DFT results

Within r2SCAN, (100) cleavage of SrO in No. 225 (cut between atomic planes 2.58 Å apart, with Sr and O outermost on both sides) (remark: not checked against measurements) is found to have a relaxed work of separation (both faces together, in the 1×1 cell) of 1.229 J/m², a rigid work of separation (both faces together, unrelaxed) of 1.279 J/m², a peak traction (in rigid separation) of 9.44 GPa, an opening at the peak traction of 0.45 Å and a rigid work of separation per broken bond of 0.53 eV.

Within HSE06, Cr at the Ti position (Cr_Ti) in anatase TiO₂ (charge +1, spin 1/2, about Cs symmetry, nucleus: O with 2 Ti at 1.88 to 1.92 Å and 1 Cr at 2.07 Å, 2.07 Å from the atom with the most spin) is found to have an isotropic ¹⁷O hyperfine coupling a of -0.99 MHz, an axial ¹⁷O hyperfine coupling b (A∥ = a + 2b) of -4.69 MHz, a quadrupole coupling eQVzz/h of ¹⁷O of 2.30 MHz, a field-gradient asymmetry η of 0.29, a net spin on the atom (in its Voronoi cell) of 0.014 electrons and a net p spin on the atom (in its PAW sphere) of 0.007 electrons.